gas-phase dissociative electron attachment e⁻ + As(iPr)3 → As(iPr)2 + iPr⁻ by ωB97M-V//ωB97X-D3(BJ) (remark: not checked against measurements) -> 0 K thermochemical threshold energy 2.73 eV
aqueous cleavage of the Si-N bond of Si(OSi(OH)3)(OH)2-NHSiH3 (a cluster model of nitride with silica on it) by HO2⁻ (keeping its O-O bond), 3 further explicit waters, etchant at 1 mol/L, associative path by PBE0-D3(BJ)/SMD//B3LYP-D4 (remark: this method missed its lab check) -> Gibbs free energy of association of the separated reactants into the reactant complex at 25 °C -27.7 kJ mol⁻¹, ΔG‡(TS1) vs. separated reactants (Si–O formation, 25 °C) 9.7 kJ mol⁻¹, free energy of intermediate 1 (adduct) at 25 °C with respect to the separated reactants -2.1 kJ mol⁻¹, Gibbs free energy of the second transition state (H transfer) relative to the separated reactants at 25 °C 17.1 kJ mol⁻¹, relative free energy at 25 °C of the adduct formed as the second intermediate, with the sum of the isolated reactants set to zero -7.1 kJ mol⁻¹, ΔG‡ for Si-N bond cleavage via TS3 measured from the separated reactants at 25 °C 4.9 kJ mol⁻¹
ZnInGaO4 (R3m), Be on Ga's site, ordered model, charge -1, no free-carrier scattering, 1e20 defects/cm³ by r²SCAN + T-matrix and Boltzmann transport (remark: this method missed its lab check on dopants that give free carriers; the defect's scattering is probably a little low; the real, disordered material conducts heat much less well) -> c-axis lattice thermal conductivity κ_L at room temperature 15.5 W/(m·K)
germanium (100)-(2×1) surface with one SH group and one hydrogen atom per dimer and the groups lined up on one side of the row, band of the symmetric C-H stretch of CH3 bonded to Si (3 modes per cell) at the reacting site after the step S-H* + SiMe3(NMe2) → S-SiMe3* + HNMe2, 1.3 nm² cell by r²SCAN+rVV10 (remark: the product may have lower forms) -> average bond length for the stretching mode 1.094 Å, bond-projected interatomic force constant in Cartesian coordinates 30.1 eV/Å²
baddeleyite (ZrO2), Si–vacancy defect pair (Si_Zr–V_O), charge +1, spin 1/2, on the O site with 3 Zr at a mean 2.09 Å, about C1 symmetry, nucleus: O with 4 Zr at 2.12 to 2.34 Å, 2.12 Å from the atom with the most spin by r²SCAN on HSE06 geometries (remark: this charge is never the stable one) -> ¹⁷O nuclear quadrupole coupling e²Qq/h -0.71 MHz, ∫(ρ↑ − ρ↓) dV over the atom's Voronoi cell 0.013 electrons
ordered Hf0.5Zr0.5O2 (Pc, No. 7), F–Mg defect pair (F_O–Mg_Hf), polar orthorhombic phase, Hf and Zr in alternate (001) planes, charge 0, spin 1/2, on the O site with 1 Hf and 2 Zr at a mean 2.11 Å, about C1 symmetry, nucleus: O with 1 Mg at 2.10 Å, 1 Hf at 2.26 Å and 1 Zr at 2.27 Å, with the most spin by hybrid DFT (HSE06) (remark: this charge is never the stable one) -> PAW-sphere p spin population of the atom 0.678 electrons
the reaction CH3CH2OH* → CH3CHOH* + H* on Ru(0001) precovered with 1.3 cod per nm², 1.59 nm² cell, cod: 1,5-cyclooctadiene by RPBE//rev-vdW-DF2 -> transition-state energy relative to the separately adsorbed products 0.78 eV
m-HfO2, Sc–Ta defect pair (Sc_Hf–Ta_Hf), charge -1, spin 1/2, about C1 symmetry, nucleus: Hf with 7 O at 2.04 to 2.24 Å, 3.42 Å from the atom with the most spin by hybrid DFT (HSE06) (remark: hardly checked against measurements for such a metal; the isotropic part lacks core polarization) -> ¹⁷⁷Hf A-tensor eigenvalue of smallest magnitude 19.5 MHz, principal component of A(¹⁷⁷Hf) with the second-largest magnitude 20.3 MHz, ¹⁷⁷Hf HFC principal value A_ii (greatest in magnitude) 20.8 MHz
(0001) surface of β-Si3N4 bearing 6.0 NH2 and 6.0 NH per square nanometer, band of the Si-N stretch of NH2 bonded to Hf and Si (the higher in wavenumber of 2 such; one mode per cell) at the reacting site before the step N-HfCl2(NH2)* + NH3 → N-HfCl(NH2)2* + HCl (earlier: HfCl4 binds at N-H and loses Cl as HCl, then NH3 replaces the grafted group's Cl with NH2, releasing HCl), 1.5 nm² cell by r²SCAN+rVV10 (remark: not checked against measurements) -> out-of-plane IR intensity per cell 65 km/mol
N replacing O near the interface of SiO2 on the polar Al0.25Ga0.75N surfaces, 1.2 Å into the amorphous SiO2 from interface 2, the N face, (000-1), of Al0.25Ga0.75N against SiO2, at a site bonded to 2 Si by hybrid DFT (HSE06) (remark: one site in one model; a metastable level; includes a wider rearrangement of the stack; not converged with the cell's size; this method missed its lab check) -> thermodynamic charge transition level ε(+1/0) referenced to the Al0.25Ga0.75N valence band maximum 2.94 eV, E_C − E_t (+1/0, Al0.25Ga0.75N) 0.78 eV, (+1/0) charge transition level above the VBM of amorphous SiO2 3.80 eV, trap level (+1/0) below E_C of a-SiO2 3.67 eV
amorphous Ga-Zn oxide (Ga:Zn = 5:1), Ga atom (bonded to 4 O and 1 H; to 5 O without the defect; 2.02 Å from the defect) at an O vacancy holding one H (charge +1; as H on metal; the missing O was bonded to 3 Ga; nearest metals Ga at 1.9 Å, Ga at 2.0 Å, Ga at 2.1 Å, Ga at 3.0 Å and Ga at 3.5 Å) by HSE06 on r²SCAN geometries (remark: such values missed their lab check; a learned potential made the glass) -> ⁷¹Ga quadrupole coupling constant (C_Q) -21.8 MHz
TaC (Fm-3m, No. 225), one Ar atom captured by the C monovacancy, Ar next to 6 Ta and 12 C, including the vacancy's formation, Ar taken from Ar gas, removed C referred to the pure element by r²SCAN+rVV10 on rescaled r²SCAN geometries (remark: not checked against measurements) -> solution energy E_sol excluding zero-point energy 9.66 eV, ΔE_sol (with r2SCAN ZPE correction) 9.71 eV
bare TiO2 anatase (101) surface, surface Ti atom (bonded to 5 O, and to Br of the adsorbate; 0.8 Å below the adsorbate-free surface's top heavy atom) beside intact adsorbed HBr, coverage 0.86 per nm² by r²SCAN+rVV10 (remark: at best metastable, as a reacted form is lower) -> distance from Ti to its nearest bonded O neighbour 1.80 Å, Ti-O bond length (max) 2.03 Å, length of the Ti-Br bond to the adsorbed species 3.02 Å
4H-SiC, As–Be defect pair (As_Si–Be_Si), 4H polytype, charge 0, spin 1/2, on the hexagonal site of Si and the quasi-cubic site of Si, about C1 symmetry, nucleus: Si with 4 C at 1.86 to 1.90 Å, 1.86 Å from the atom with the most spin, the highest in isotropic coupling's size of 3 such by DD-PBE0 on HSE06 geometries -> ∫(ρ↑ − ρ↓) dV over the atom's Voronoi cell 0.007 electrons
hexagonal La2O3 (P-3m1, No. 164), Sb-on-La substitution (Sb_La), charge -1, spin 1/2, about Cs symmetry, nucleus: O with 1 Sb at 2.04 Å and 3 La at 2.44 to 2.46 Å, 2.04 Å from the atom with the most spin by hybrid DFT (HSE06) (remark: this charge is never the stable one) -> principal component of A(¹⁷O) with the smallest absolute value -0.96 MHz, ¹⁷O A-tensor eigenvalue of intermediate magnitude -1.68 MHz, oxygen-17 hyperfine interaction tensor eigenvalue farthest from zero -22.1 MHz, core-polarisation term of the isotropic ¹⁷O HFCC 5.13 MHz
ceria (CeO2) (Fm-3m, No. 225), Hf-on-Ce substitution (Hf_Ce) by DD-RSH-CAM (remark: spin-orbit coupling matters here, and is left out; less sure for a partly filled d or f shell; r2SCAN misplaces the host's 4f levels) -> triple donor level (3+/2+) above E_v 1.38 eV, triple donor level (3+/2+) below E_c 3.76 eV, transition level (2+/0) above E_v 1.94 eV, transition level (2+/0) below E_c 3.20 eV